First-principles data

a-InGaZnO$_4$ at a low density of 4.75 g/cm³, In atom (bonded to 5 O; 3.35 Å from the defect) at an O vacancy (charge +2; the missing O was bonded to 1 In, 1 Ga and 1 Zn; nearest metals Ga at 2.1 Å, In at 2.5 Å, Zn at 2.5 Å, In at 3.3 Å and Ga at 3.4 Å) | r²SCAN (remark: such values missed their lab check, which had only other elements; a learned potential made the glass) | ¹¹⁵In NMR quadrupolar coupling parameter C_Q -140 MHz | asymmetry parameter of the nuclear quadrupole interaction 0.46
amorphous In-Ga-Zn-O (In:Ga:Zn = 10:1:1), In atom (with a share of the trapped electrons; neighbours O at 2.12, 2.13, 2.15 and 2.35 Å; nearest metal Zn at 3.00 Å; 2.68 Å from the defect) at interstitial H (charge -1; as a hydroxyl; nearest metals In at 2.6 Å, In at 2.7 Å, In at 2.7 Å, In at 2.8 Å and In at 2.9 Å) | LAK on r2SCAN geometries (remark: such values missed their lab check, which had only other elements; a learned potential made the glass; it may ionize in a larger cell; metals trap two of the electrons, and in HSE06 such forms are almost never as stable as charge +1) | ¹¹⁵In NMR quadrupolar coupling parameter C_Q 138 MHz | asymmetry parameter of the nuclear quadrupole interaction 0.51
amorphous In-Ga-Zn-O (In:Ga:Zn = 2:1:2), In atom (neighbours O at 2.12, 2.14, 2.20 and 2.38 Å; H at 1.74 Å; nearest metal Zn at 3.10 Å; 1.74 Å from the defect) at an O vacancy holding one H (charge -1; as H on metal; the missing O was bonded to 3 In; nearest metals In at 2.1 Å, In at 2.1 Å, In at 2.2 Å, Ga at 3.3 Å and In at 3.3 Å) | LAK on r2SCAN geometries (remark: such values missed their lab check, which had only other elements; a learned potential made the glass; metals trap two of the electrons, and in HSE06 such forms are almost never as stable as charge +1) | ¹¹⁵In NMR quadrupolar coupling parameter C_Q 255 MHz | asymmetry parameter of the nuclear quadrupole interaction 0.84
amorphous In-Ga-Zn-O (In:Ga:Zn = 2:1:1), In atom (bonded to 6 O; 3.57 Å from the defect) at interstitial H (charge -1; as H on metal; nearest metals Zn at 1.7 Å, Zn at 1.7 Å, In at 2.5 Å, Ga at 3.0 Å and Zn at 3.2 Å) | LAK on r2SCAN geometries (remark: such values missed their lab check, which had only other elements; a learned potential made the glass; usually not the lowest form at this charge) | ¹¹⁵In NMR quadrupolar coupling parameter C_Q 126 MHz
amorphous In-Ga-Zn-O (In:Ga:Zn = 2:1:3), In atom (bonded to 6 O at 2.12 to 2.31 Å), defect-free, quenched sample 2 | r²SCAN (remark: such values missed their lab check, which had only other elements; a learned potential made the glass; the sign means little, as η is near 1) | ¹¹⁵In NMR quadrupolar coupling parameter C_Q 154 MHz | asymmetry parameter of the nuclear quadrupole interaction 0.98
amorphous In-Ga-Zn-O (In:Ga:Zn = 3:1:2), In atom (neighbours O at 2.05, 2.09, 2.09 and 2.11 Å; nearest metal Zn at 3.14 Å; 2.36 Å from the defect) at an O vacancy (charge +2; the missing O was bonded to 2 In and 2 Zn; nearest metals Zn at 2.1 Å, In at 2.4 Å, In at 2.5 Å, Zn at 2.5 Å and In at 3.2 Å) | HSE06 on r2SCAN geometries (remark: such values missed their lab check, which had only other elements; a learned potential made the glass; the sign means little, as η is near 1) | ¹¹⁵In NMR quadrupolar coupling parameter C_Q 179 MHz | asymmetry parameter of the nuclear quadrupole interaction 0.86
amorphous In-Ga-Zn-O (In:Ga:Zn = 2:2:1), In atom (bonded to 6 O; 3.11 Å from the defect) at interstitial H (charge -1; as H on metal; nearest metals Ga at 1.5 Å, Ga at 2.5 Å, In at 2.6 Å, In at 3.0 Å and In at 3.1 Å) | r²SCAN (remark: such values missed their lab check, which had only other elements; a learned potential made the glass; usually not the lowest form at this charge; includes a lasting rearrangement of the glass) | ¹¹⁵In NMR quadrupolar coupling parameter C_Q -208 MHz | asymmetry parameter of the nuclear quadrupole interaction 0.42